{"compound": "AlSiS3", "space_group": "P-31m", "method": "AM05", "hole mass (harmonic mean over directions) [m_e]": 0.474}
{"compound": "SrAuH3", "space_group": "R3m", "method": "r2SCAN", "hole mass (harmonic mean over directions) [m_e]": 0.801}
{"compound": "Ti2Pt2GePb", "space_group": "R3m", "method": "r2SCAN", "hole mass (harmonic mean over directions) [m_e]": 0.634}
{"compound": "Ag2In2SeTe3", "space_group": "C2", "method": "r2SCAN", "hole mass (harmonic mean over directions) [m_e]": 0.155}